pristine surface of amorphous Al2O3, surface Al atom (bonded to 4 O; 2.2 Å below the adsorbate-free surface's top heavy atom) beside intact adsorbed pyridine, θ = 0.90 nm⁻²; PBEsol ΔSCF on r²SCAN+rVV10 geometries (remark: one small patch, and a learned potential made the glass; a bond of the surface opens); core-level Al 2p3/2 binding-energy shift (relative to the substrate's own line) 0.36 eV
NH2/NH3-terminated AlN(0001) (3:1, one adsorbate on each top Al atom), Al atom (bonded to 3 C, and to N of the surface) of intact adsorbed AlEt3, θ = 1.00 nm⁻²; r²SCAN ΔSCF on r²SCAN+rVV10 geometries (remark: not checked against measurements; the slab has an unscreened polarization field); core-level Al 2p3/2 binding-energy shift (relative to Al bonded to 3 C in gaseous AlEt3) -2.78 eV; initial-state part of the Al 2p3/2 shift (relative to Al bonded to 3 C in gaseous AlEt3) -1.51 eV; final-state (screening) part of the Al 2p3/2 shift (relative to Al bonded to 3 C in gaseous AlEt3) -1.27 eV
am-HfO2 with a surface F concentration of 6.7 at./nm², Al atom (bonded to 3 C, and to O of the surface) of intact adsorbed AlEt3, θ = 0.84 nm⁻²; PBEsol ΔSCF on r²SCAN+rVV10 geometries (remark: not checked against measurements; one small patch, and a learned potential made the glass; the surface is metastable, as it has a lower form); core-level Al 2p3/2 binding-energy shift (relative to Al bonded to 3 C in gaseous AlEt3) -0.88 eV